| crystal | symmetry | functional | reciprocal screening length [Å⁻¹] |
|---|---|---|---|
| orthorhombic Li2HgGeO4 | Pmn2_1 | a fit to the RPA's screening (on r²SCAN's bands) | 1.34 |
| orthorhombic Cd2GeAs4 | Pnma | a fit to the RPA's screening (on r²SCAN's bands) | 1.18 |
| tetragonal Cu2BeSiTe4 | I-4 | a fit to the RPA's screening (on r²SCAN's bands) | 1.20 |
| monoclinic CsGaTe2 | C2/c | a fit to the RPA's screening (on r²SCAN's bands) | 1.09 |
| orthorhombic stannous sulfide (SnS) | Pca2_1 | a fit to the RPA's screening (on r²SCAN's bands) | 1.19 |
| rhombohedral ordered Sr0.5Ca0.5O | R-3m | a fit to the RPA's screening (on r²SCAN's bands) | 1.42 |
| CuHg2BS4 | I-4 | a fit to the RPA's screening (on r²SCAN's bands) | 1.29 |
| KNiIO6 | P312 | a fit to the RPA's screening (on r²SCAN's bands) | 1.29 |
| tetragonal Be5Sb2Te4 | I4_1/amd | a fit to the RPA's screening (on r²SCAN's bands) | 1.19 |
| tetragonal AgCuGaBS4 | I-4 | a fit to the RPA's screening (on r²SCAN's bands) | 1.34 |
| trigonal cadmium dichloride (CdCl2) | P-3m1 | a fit to the RPA's screening (on r²SCAN's bands) | 1.32 |
| cubic ordered AlSb0.25As0.75 | P-43m | a fit to the RPA's screening (on r²SCAN's bands) | 1.16 |
| trigonal MgPdUO6 | P312 | a fit to the RPA's screening (on r²SCAN's bands) | 1.41 |
| orthorhombic OsSbS | Pbca | a fit to the RPA's screening (on r²SCAN's bands) | 1.41 |
| Os4GeSi5 | P21212 | a fit to the RPA's screening (on r²SCAN's bands) | 1.44 |
| monoclinic KSn2I4Br | P2_1/c | a fit to the RPA's screening (on r²SCAN's bands) | 1.11 |